First-principles data

Calculations on Sb2B3P4As [R3m] with PBEsol yield a lowest optical-branch frequency at the BZ center (negative for an imaginary mode) of -32.42 cm^-1.
Calculations on BaLu2S4 [Fd-3m] with r²SCAN yield a lowest optical-branch frequency at the BZ center (negative for an imaginary mode) of 56.61 cm^-1, an average high-frequency dielectric constant of 4.768, a directionally averaged long-wavelength refractive index of 2.183 and a linear birefringence (e-ray index minus o-ray index) of 0.000.
Calculations on YNiHgGe2 [I-4m2] (biaxial ε_∥ = +1.5%, (001) plane) with HISS yield a lowest optical-branch frequency at the BZ center (negative for an imaginary mode) of 27.21 cm^-1.
With PET-OMat-S (machine-learned potential), we obtain for YZn2Si [Amm2] a lowest optical-branch frequency at the BZ center (negative for an imaginary mode) of 73.26 cm^-1.